{"compound": "Ag1 In3 Ir1 Pd1 Y3", "space_group": "P3", "system": "neutral iridium self-interstitial (Ir_i), 27-atom cell", "method": "OFR2", "DOS near EF (about ±0.4 eV) [states/eV per atom]": 0.533}
{"compound": "MAX-phase Ti2GaN", "system": "bismuth incorporated on the gallium sublattice (Bi_Ga), 1 in 8", "method": "r²SCAN", "DOS near EF (about ±0.4 eV) [states/eV per atom]": 0.452}
{"compound": "Au2 Cu3", "space_group": "P4/m", "method": "r2SCAN+rVV10", "DOS near EF (about ±0.4 eV) [states/eV per atom]": 0.276}
{"compound": "Al4 Nb2 Zr1", "space_group": "I4/mmm", "method": "revTPSS", "DOS near EF (about ±0.4 eV) [states/eV per atom]": 0.445}
{"compound": "LiRuO3", "space_group": "R-3c", "system": "Mg substituting for Li, 1 in 8", "method": "PBEsol", "remark": "doubtful: a missing or small moment may come from starting with too little spin, or none", "DOS near EF (about ±0.4 eV) [states/eV per atom]": 0.614}
{"compound": "SrPt3Al2", "space_group": "P6/mmm", "system": "Sn substituting for Al, 1 in 12", "method": "r²SCAN", "DOS near EF (about ±0.4 eV) [states/eV per atom]": 0.281}
{"compound": "Au3 Cu4", "space_group": "Fmmm", "method": "HSE06", "DOS near EF (about ±0.4 eV) [states/eV per atom]": 0.218}
{"compound": "cubic antiperovskite Fe3ZnC", "method": "PBEsol", "DOS near EF (about ±0.4 eV) [states/eV per atom]": 0.839, "electron spin polarization in an energy window around EF [%]": -46.65, "max. atomic spin moment ms [Bohr magnetons]": 1.363}
{"compound": "Hf2 Ni2 Pd2 Sb4 Ti1", "space_group": "P1", "system": "silver incorporated on the nickel sublattice (Ag_Ni) (site 1 of 2), 1 in 6", "method": "r2SCAN+rVV10", "DOS near EF (about ±0.4 eV) [states/eV per atom]": 0.381}
{"compound": "delafossite PdCoO2", "space_group": "R-3m", "method": "HSE06", "DOS near EF (about ±0.4 eV) [states/eV per atom]": 0.083}
{"compound": "Sc8 Se1 Te3", "space_group": "Amm2", "method": "rMS-RPBEl", "DOS near EF (about ±0.4 eV) [states/eV per atom]": 0.844}
{"compound": "Mo1 Rh9 Ta2", "space_group": "P4/mmm", "system": "neutral molybdenum on the tantalum site (Mo_Ta), 48-atom cell", "method": "r²SCAN", "DOS near EF (about ±0.4 eV) [states/eV per atom]": 0.622}